Calculated properties

| compound | symmetry | system | theory | remark | result |
|---|---|---|---|---|---|
| zircon (ZrSiO4) | - | P–N defect pair (P_Si–N_O), charge -1, spin 1/2, about C1 symmetry, nucleus: Zr with 8 O at 2.20 to 2.32 Å, with the most spin | r2SCAN on HSE06 geometries | this charge is never the stable one | net spin within the atom's Voronoi cell 0.595 electrons |
| wurtzite GaN | P63mc | Li on Ga's site next to Mn on Ga's site, charge -2, spin 2, about Cs symmetry, nucleus: Ga with 4 N at 1.91 to 1.95 Å, 3.22 Å from the atom with the most spin | HSE06 | - | CQ(⁶⁹Ga) -8.12 MHz; asymmetry of the EFG tensor 0.18; net spin within the atom's Voronoi cell 0.009 electrons; PAW-sphere s spin population of the atom 0.003 electrons; local p-channel spin population (PAW-sphere projection) 0.003 electrons; atomic d spin population ρd (PAW sphere) 0.002 electrons |
| α-quartz SiO2 | - | Zr–Zr defect pair (Zr_Si–Zr_Si), charge +1, spin 1/2, about C1 symmetry, nucleus: O with 1 Si at 1.62 Å and 1 Zr at 1.90 Å, 2.51 Å from the atom with the most spin | DD-PBE0 on HSE06 geometries | - | isotropic ¹⁷O HFCC -7.99 MHz; A_dip(¹⁷O) (A∥ = A_iso + 2A_dip) -6.32 MHz; ¹⁷O CQ -2.83 MHz; net spin within the atom's Voronoi cell 0.031 electrons |
| Si2N2O/Si(001) interface with a nearby oxygen vacancy | - | 2.3 Å from interface 1 in a-Si2N2O, coordinated by 2 Si | r2SCAN | one site in one model; shallow levels aren't counted | stable charge state throughout the Si band gap 0.00 e |
| clean niobium (110) surface | - | ordered monolayer of the amine C8H19N (R-NH2 → RNH2*, R = octyl), areal density 5.21 nm⁻², 2-molecule supercell | rev-vdW-DF2 | - | number of gauche dihedrals in the tail chains 0 per cell; average number of bonds formed with the substrate 1 per molecule; bond length ⟨r(N_mol–Nb_surf)⟩ 2.39 Å |
| c-In2O3 | - | Mo–Ga defect pair (Mo_In–Ga_In), charge +3, on the In site with 6 O at 2.13 to 2.23 Å, atom: Mo with 6 O at 1.81 to 2.17 Å, part of the defect | r2SCAN ΔSCF | such values missed their lab check, which had only other elements; less sure, as charge may have moved towards the hole | Mo 3d core-level shift with respect to Mo_In in the +3 charge state -0.09 eV; core-hole screening contribution to the Mo 3d binding-energy shift with respect to substitutional Mo_In with charge +3 0.04 eV |
| reaction NiCp2(g) + SiCl4(g) + 3 H2(g) → NiSi(s) + 2 CpH(g) + 4 HCl(g) | - | - | ωB97M-V with measured sublimation enthalpies and rev-vdW-DF2's formation energy of the solid | this method missed its lab check | ΔH_298K for the reaction 1.26 eV |
| reaction MoO2Br2(g) + 3 SiHCl3(g) + 5 H2(g) → MoSi2(s) + SiBr2(g) + 9 HCl(g) + 2 H2O(g) | - | - | CCSD(T) with measured sublimation enthalpies and rev-vdW-DF2's formation energy of the solid | - | ΔH_298K for the reaction 4.67 eV |
| the aqueous equilibrium [Hg(NO3)(H2O)5]⁺ + NO3⁻ ⇌ [Hg(NO3)2(H2O)4] + H2O | - | ligand, in any protonation state: nitrate | PBE0-D3(BJ)/SMD//B3LYP-D4 with no outer waters | the same calculation in ωB97M-V/SMD missed its lab check; the method's mean absolute error on like measurements is 10.0 log units | log stability constant (log₁₀ K) at 25 °C 0.7 |
| amorphous GaZnO_x (Ga/Zn = 1/5) | - | Zn atom (bonded to 4 O; 2.44 Å from the defect) at interstitial H (charge +1; as a hydroxyl; nearest metals Zn at 2.3 Å, Zn at 2.4 Å, Zn at 2.4 Å, Ga at 2.6 Å and Zn at 3.1 Å) | LAK on r2SCAN geometries | such values missed their lab check; a learned potential made the glass; includes a lasting rearrangement of the glass | QCC C_Q for Zn-67 -27.1 MHz |
| Cu | Fm-3m, No. 225 | substitutional La dopant | optB86b-vdW on r2SCAN geometries | not checked against measurements | dissolution energy of La, referenced to bulk La 1.77 eV |
| short-circuited Pt(110)/HfO2(001)/Pt(110) capacitor with a monoclinic (P21/c) film | - | 8 cation planes thick, clamped to the polar phase's lattice, twofold axis a along the polar phase's long axis, fcc Pt strained to fit the film, abrupt single-domain model, at the wider of its two interfaces | r2SCAN+rVV10 | not checked against measurements; the electrode is strained by up to 6.2%; an electrode reconstructed | distance along the interface normal from the film's last cations to the 1st electrode layer 2.65 Å; interface-plane rumpling on the electrode side 1.39 Å; areal charge density σ of the nearer electrode half from Bader analysis -0.50 e/nm²; mean QTAIM charge of the outermost O atoms in the film -1.16 e; largest outward offset of the film's O from its terminal cation layer 1.30 Å |
| α-Al2O3 | - | Hf–C defect pair (Hf_Al–C_O), charge 0, spin 1/2, about C1 symmetry, nucleus: Al with 5 O at 1.87 to 2.06 Å and 1 C at 1.91 Å, 1.91 Å from the atom with the most spin | HSE06 | the isotropic part lacks core polarization | ²⁷Al isotropic hyperfine coupling constant -36.2 MHz; axial part b of the aluminum-27 hyperfine interaction (A∥ = A_iso + 2b) -0.49 MHz |
| aqueous conversion of [TiO(C2H6O2)(H2O)3]²⁺ (distorted octahedral, singlet, ligand bound by 2 alcohol OH, protonated at coordinated alcohol O ×2) to [Ti(C2H5O2)(OH)(H2O)3]²⁺ (octahedral, singlet, ligand bound by 1 alcohol O and 1 alcohol OH, protonated at coordinated alcohol O) | - | balanced by liquid water; ligand, in any protonation state: ethylene glycol | r2SCAN-D4/SMD//B3LYP-D4 with no outer waters | not checked against measurements | standard Gibbs free energy change at 25 °C -13.6 kJ mol⁻¹ |
| Al2O3/Si(001) | - | O atom (bonded to 3 Al at 1.72 to 2.02 Å; 2.4 Å from the defect's centre; 2.3 Å into the amorphous Al2O3 from the interface) at an O vacancy (charge 0; 3.8 Å into the amorphous Al2O3 from the interface) in a stack | r2SCAN ΔSCF on HSE06 geometries | atoms' shifts narrowly missed their lab check; one small model of the interface; includes a wider rearrangement of the stack | O 1s binding energy shift relative to the average inside the defect-free amorphous Al2O3 -0.98 eV |
| amorphous InZnO_x (In/Zn = 5/1) | - | O atom (bonded to 3 In and 1 Zn; 2.91 Å from the defect) at an O vacancy holding one H (charge +1; as H on metal; the missing O was bonded to 3 In; nearest metals In at 1.9 Å, In at 2.0 Å, In at 2.1 Å, Zn at 3.5 Å and In at 3.5 Å) | LAK on r2SCAN geometries | such values missed their lab check; a learned potential made the glass; the sign means little, as η is near 1 | ¹⁷O quadrupolar coupling constant C_Q 1.78 MHz |
| ferroelectric Pca2_1 Hf0.5Zr0.5O2(001) film sandwiched between W(110) electrodes under short-circuit conditions | - | 8 cation planes thick, ordered alloy, bcc W strained to fit the film, abrupt single-domain model, polarization counted from cubic fluorite, with 1 O added for each outermost cation at its top interface, at the top electrode | LDA on r2SCAN+rVV10 geometries | the same calculation in r2SCAN+rVV10 missed its lab check; includes any change in the interface's bonding | change in electron Schottky barrier height on polarization reversal (P away from minus toward the electrode) 0.52 eV |
| an As dangling bond (backed by one As, one Ga and one In) near the interface of Al2O3 on As-terminated In0.5Ga0.5As(001) | - | 1.4 Å into the In0.5Ga0.5As from interface 2, the lower As-terminated (001) face of In0.5Ga0.5As against Al2O3, total charge 0, reaction: As-H + H′2 → As-H′ + HH′ | r2SCAN+rVV10 | one path at one site in one model; an end point may not be fully relaxed; more than one step, with one saddle converged; the path dips below its start; not checked against measurements | forward activation energy 0.76 eV |
| amorphous InZnO_x (In/Zn = 1/3) | - | O atom (bonded to 1 In and 3 Zn; 2.02 Å from the defect) at an O vacancy (charge +2; the missing O was bonded to 2 In and 2 Zn; nearest metals Zn at 2.3 Å, Zn at 2.4 Å, In at 2.5 Å, In at 2.6 Å and Zn at 2.9 Å) | r2SCAN | such values missed their lab check; a learned potential made the glass | ¹⁷O quadrupolar coupling constant C_Q 1.81 MHz; asymmetry ηQ of the quadrupole coupling tensor 0.63 |
| the gas-phase protolysis Ti(CH3CH(CH3)O)4 + HCOOH → Ti(CH3CH(CH3)O)3(HCOO) + CH3CH(CH3)OH | - | - | ωB97X-D3(BJ) | - | reaction entropy change ΔS at 298 K and a pressure of 1 bar 17.7 J/(mol K); vibrational zero-point term in ΔrH -0.3 kJ mol⁻¹ |
| reaction of Ir(acac)2* with H* to form Ir(acac)* and Hacac* on the Ir(100) surface | - | Hacac: acetylacetone (enol), acac: acetylacetonate | r2SCAN+rVV10//rev-vdW-DF2 | this method puts whole depositions too far uphill | surface reaction energy ΔE, each adsorbate in its own cell -0.25 eV |
| Ti2AlN | P63/mmc, No. 194 | MAX structure, stretched along [0001] with every other stress component held at zero | r2SCAN | - | smallest titanium–aluminum separation at maximum stress between atoms that were neighbours at zero strain 3.3 Å; max. Ti-Al interatomic distance at max. stress (zero-strain neighbor list) 3.30 Å; smallest titanium–nitrogen separation at maximum stress between atoms that were neighbours at zero strain 2.1 Å; max. Ti-N interatomic distance at max. stress (zero-strain neighbor list) 2.10 Å; d_min(Al–Al) at peak stress (neighbor pairs of the unstrained lattice) 2.91 Å; longest Al–Al bond length at peak stress (bonds as defined in the unstrained crystal) 2.91 Å |
| a-HfO2 with OH coverage of 6.7 nm⁻² | - | C atom (bonded to O and 3 C) of intact adsorbed tBuOH, θ = 0.84 nm⁻² | HSE06 ΔSCF on r2SCAN+rVV10 geometries | its lab check passed, but had no case like this; one small patch, and a learned potential made the glass | C 1s binding energy (referenced to the vacuum level of the adsorbate-free surface, calibrated to one measured line) 292.00 eV |
| amorphous GaZnO_x (Ga/Zn = 1/2) | - | O atom (bonded to 1 Ga and 2 Zn; 3.07 Å from the defect) at interstitial H (charge -1; as H on metal; nearest metals Zn at 1.7 Å, Zn at 1.8 Å, Zn at 2.7 Å, Zn at 3.0 Å and Zn at 3.3 Å) | HSE06 on r2SCAN geometries | such values missed their lab check; a learned potential made the glass; usually not the lowest form at this charge; includes a lasting rearrangement of the glass | ¹⁷O quadrupolar coupling constant C_Q 4.96 MHz |
| amorphous mixed oxide of indium, gallium and zinc in the atomic proportions 3:1:1 | - | In atom (neighbours O at 2.10, 2.16, 2.21, 2.33 and 2.41 Å; H at 1.93 Å; nearest metal Zn at 2.85 Å; 1.93 Å from the defect) at an O vacancy holding one H (charge 0; as H on metal; the missing O was bonded to 2 In and 1 Zn; nearest metals In at 1.9 Å, Zn at 2.0 Å, In at 2.5 Å, Ga at 3.3 Å and In at 3.5 Å) | HSE06 on r2SCAN geometries | not checked against measurements; a learned potential made the glass; it may ionize in a larger cell; this method's Ga and In couplings were 30 to 70% too small in two measured radicals; the isotropic part lacks core polarization; this form is never the stable one in HSE06 | ¹¹⁵In isotropic hyperfine coupling constant 197 MHz; A_min(¹¹⁵In) (hyperfine principal value of smallest magnitude) 186 MHz; principal ¹¹⁵In hyperfine coupling constant of intermediate magnitude 188 MHz; principal ¹¹⁵In hyperfine coupling constant of greatest magnitude 217 MHz |
| O interstitial in amorphous In-Ga-O (In:Ga = 3:1) | - | where, in charge state 0, a peroxide bond joins an O bound to Ga (2.07 Å) and In (2.25, 2.61 Å) with an O bound to In (2.05, 2.19 Å), EF at the conduction band bottom, referenced to half the energy of O2 | HISS | a learned potential made the glass; not checked against measurements, and a related check on crystals missed; one site in one model; includes a lasting rearrangement of the glass | E_f (q = -2) -1.07 eV |
| amorphous GaZnO_x (Ga/Zn = 1/1) | - | Ga atom (with a share of the trapped electrons; neighbours O at 1.88 and 1.92 Å; H at 1.65 Å; nearest metal Ga at 2.52 Å; 1.15 Å from the defect) at an O vacancy holding one H (charge -1; as H on metal; the missing O was bonded to 2 Ga and 1 Zn; nearest metals Ga at 1.2 Å, Ga at 1.7 Å, Zn at 2.7 Å, Ga at 3.5 Å and Zn at 3.6 Å) | r2SCAN ΔSCF | not checked against measurements; a learned potential made the glass; metals trap two of the electrons; without the cell's charged background, about 0.2 eV higher per unit of positive charge | Ga 2p chemical shift in binding energy, referenced to the average of all Ga sites in the defect-free film -0.30 eV |
| gas-phase dipolar dissociation e⁻ + Co(CO)2(NO)(py) → Co(CO)2(NO)⁻ + py⁺ + e⁻ | - | py: pyridine | PBE0-D3(BJ)//ωB97X-D3(BJ) | not checked against measurements | thermochemical threshold at 0 K 8.30 eV |
| the aqueous cleavage of the In-O bond of In(OH)2(H2O)-OIn(OH)2(H2O) (a cluster model of In2O3) by H2PO4⁻ | - | 3 further explicit waters, etchant at 1 mol/L, a path on which the metal first binds the new group | PBE0-D3(BJ)/SMD//B3LYP-D4 | this method missed its lab check; the change with temperature is unreliable; the metal has fewer neighbors than in many solids, so may react far more easily than its film; the metal may hold too few waters; ωB97M-V's barriers on metals are below measured ones; forms with a further bridge, which can be much lower, were left out | log10 of the per-bond transition state theory rate in s⁻¹ at 80 °C in 1 M etchant 6.9; log10 of the per-bond transition state theory rate in s⁻¹ at 160 °C in 1 M etchant 7.9 |
| SiH4 adsorbed on the Si-terminated HfSi(210) surface (b < c < a) | - | - | r2SCAN+rVV10//rev-vdW-DF2 | the same calculation in rev-vdW-DF2 missed its lab check | adsorption energy (negative values indicate binding) -1.31 eV |
| Co | P63/mmc, No. 194 | [10-10] tensile deformation with full transverse and shear relaxation | PBEsol | past the first instability in PBEsol | lateral strain normal to both the tensile axis and [-12-10] at 27.5% elongation -8.4 %; lateral strain normal to both the tensile axis and [-12-10] at 30% elongation -9.6 % |
| hafnon (HfSiO4) | - | Cu-for-Hf substitution, charge -1, spin 1, about C2v symmetry, nucleus: Si with 4 O at 1.63 Å, 3.39 Å from the atom with the most spin, mean of 2 alike | DD-PBE0 on HSE06 geometries | - | net spin within the atom's Voronoi cell 0.003 electrons |